Simulation summary

* Ba-Sr-Ca compound BaSr4Ca8 [C2/m], (100) surface, film thickness 6.3 Å: PBEsol γ_surf 0.52 J m⁻²
* molybdenum vanadium selenide MoVSe4 [Pm]: PET-OMAD-S (machine-learned potential) (remark: doubtful: it includes the strain energy of another functional's geometry) formation enthalpy -0.74 eV/atom
* lanthanum rhodium germanide La2Rh3Ge [P63/mmc], Al_Ge defect, 1 of 6 replaced: r2SCAN unit cell dimension a 5.697 Å, c 8.128 Å, mean distance between the dopant and its 6 nearest neighbours 2.608 Å, ΔV/V (per-atom volumes) 0.120 %
* Sr2HfS4 [Pbam], (100) surface, 18.2 Å film: r²SCAN+SOC (remark: doubtful: it includes the strain energy of another functional's geometry) γ_surf 0.91 J m⁻²
* Pt3Se4Te2, vanadium substitutional on Pt (next to 3 Se and 3 Te) in a sheet, 1 of 9 replaced: HISS (remark: doubtful) calculated widest band gap in the vicinity of the Fermi level 1.187 eV, calculated ε(lowest unoccupied) − ε(highest occupied) 0.290 eV
* rubidium iron molybdate (RbFeMo2O8) [P-3], (10-10) surface, film thickness 14.8 Å: HSE06 (remark: not the ground state) calculated band gap 2.43 eV
* La-Ru-Sn compound LaRuSn [C2/m], neutral V_Ru defect, 36-atom cell, chemical potentials of the pure elements: r2SCAN defect formation enthalpy ΔHf 0.30 eV
* SrZrSe3 [Pnma], (010) surface, 3.9 Å film: HISS electron affinity 4.19 eV
* Ti3Ir2CuGaAl2 (010) surface [Amm2], film thickness 18.6 Å: HSE12s calculated band gap 0.00 eV
* La2PuB6C3 [R-3m]: PET-OMat-S (machine-learned potential) (remark: not the ground state) C44 69.54 GPa, highest Gamma-point phonon wavenumber of the calculated cell 1396 cm-1, formation energy referenced to the R-3m phases of PuB2C and LaB2C 52.02 meV per atom, isotropic Poisson ratio (VRH) 0.227, longitudinal wave velocity of the polycrystalline aggregate 6.317 km/s, vt (polycrystal) 3.752 km/s
* gold indium tin antimonide Au4In3Sn3Sb2 [Cm], neutral Sb_Au defect (next to 5 In and 3 Sb), supercell of 36 atoms: r2SCAN density of states within about 0.4 eV of the Fermi energy 0.392 states/eV per atom
* ordered Sn0.5Ge0.25Si0.25 (010) surface [P21/m], H-passivated thin film, t = 6.4 Å: WC valence band maximum below the vacuum level 4.57 eV
* niobium chromium tin germanide NbCr6SnGe5 [P-6m2]: MACE-MPA-0 (machine-learned potential) average volume per atom 14.5 Å³/atom
* In2AsBi (110) surface [I-42d], film thickness 6.9 Å: TASK calculated lowest direct bandgap 1.014 eV
* BaCa3Sb2O [I4mm]: PBEsol (remark: doubtful: two programs disagree under PBEsol) ε(0) 19.5
* CuGaAl [P4/nmm], (100) surface, 10.2 Å film: r2SCAN γ_surf 1.23 J m⁻²